Computed values

r2SCAN+rVV10 shifted to the HSE06 gap run on HP15 (P-1) finished: refractive index at long wavelengths = 2.93, electronic permittivity = 8.60, refractive index at 589 nm = 3.24, birefringence at long wavelengths = 0.317, birefringence at 589 nm = 0.427, onset of direct absorption at 1 per μm = 2.55 eV
r2SCAN shifted to the HSE06 gap run on Ca5FP3 (P63/mcm) finished: refractive index at long wavelengths = 2.73, electronic permittivity = 7.47, refractive index at 589 nm = 3.18, birefringence at long wavelengths = 0.087, birefringence at 589 nm = 0.086, onset of direct absorption at 1 per μm = 1.52 eV
r2SCAN shifted to the HSE06 gap run on CdH4KRb (Cmcm) finished: refractive index at long wavelengths = 1.69, electronic permittivity = 2.86, refractive index at 589 nm = 1.74, birefringence at long wavelengths = 0.014, birefringence at 589 nm = 0.015, Abbe number = 22
r2SCAN shifted to the HSE06 gap run on Cr4K3O16P (Cc) finished: refractive index at long wavelengths = 1.84, electronic permittivity = 3.37, refractive index at 589 nm = 1.89, birefringence at long wavelengths = 0.140, birefringence at 589 nm = 0.158, Abbe number = 20
r2SCAN+U+rVV10 shifted to the HSE06 gap run on Cl8Li2MnSr (P-1) finished: refractive index at long wavelengths = 2.00, electronic permittivity = 4.00, refractive index at 589 nm = 2.15, birefringence at long wavelengths = 0.057, birefringence at 589 nm = 0.267, onset of direct absorption at 1 per μm = 1.78 eV
r2SCAN shifted to the HSE06 gap run on Li2NpSe3 (Cmmm) finished: refractive index at long wavelengths = 2.43, electronic permittivity = 5.91, refractive index at 589 nm = 2.76, birefringence at long wavelengths = 0.186, birefringence at 589 nm = 0.330, onset of direct absorption at 1 per μm = 1.97 eV
r2SCAN+U shifted to the HSE06 gap run on CrCsF6Mo (C2/c) finished: refractive index at long wavelengths = 1.46, electronic permittivity = 2.12, refractive index at 589 nm = 1.47, birefringence at long wavelengths = 0.020, birefringence at 589 nm = 0.021, Abbe number = 69
r2SCAN+rVV10 shifted to the HSE06 gap run on C4H4O2N2 (P-1) finished: refractive index at long wavelengths = 1.79, electronic permittivity = 3.22, refractive index at 589 nm = 1.85, birefringence at long wavelengths = 0.564, birefringence at 589 nm = 0.623, Abbe number = 18
r2SCAN shifted to the HSE06 gap run on Ag3Bi3GeS8 (R-3m) finished: refractive index at long wavelengths = 3.44, electronic permittivity = 11.9, refractive index at 589 nm = 3.94, birefringence at long wavelengths = 0.355, birefringence at 589 nm = 0.383, onset of direct absorption at 1 per μm = 1.55 eV
r2SCAN+rVV10 shifted to the HSE06 gap run on K2CeI6 (R-3) finished: refractive index at long wavelengths = 2.07, electronic permittivity = 4.30, refractive index at 589 nm = 2.46, birefringence at long wavelengths = 0.013, birefringence at 589 nm = 0.029, onset of direct absorption at 1 per μm = 2.23 eV
r2SCAN shifted to the HSE06 gap run on LaNpO6Rb2 (Fm-3m) finished: refractive index at long wavelengths = 2.01, electronic permittivity = 4.03, refractive index at 589 nm = 2.07, Abbe number = 20, onset of direct absorption at 1 per μm = 4.07 eV, calculated onset above band gap = 0.97 eV
r2SCAN+rVV10 shifted to the HSE06 gap run on C8H22I4N2Pb (P21/c) finished: refractive index at long wavelengths = 1.93, electronic permittivity = 3.74, refractive index at 589 nm = 2.04, birefringence at long wavelengths = 0.047, birefringence at 589 nm = 0.083, Abbe number = 9.9